- bare Ru(0001) surface, ordered monolayer of the amine C18H39N (R-NH2 → RNH2*, R = octadecyl), grafting density 4.54 molecules/nm², 2 per simulation cell: rev-vdW-DF2 (remark: not checked against measurements) average reaction energy per adsorbate (uncoated surface and gas as reference, negative = favourable) -2.46 eV, monolayer formation energy per unit area from the uncoated surface and the gas (negative if favourable) -11.2 eV/nm², bare-surface work function Φ0 5.37 eV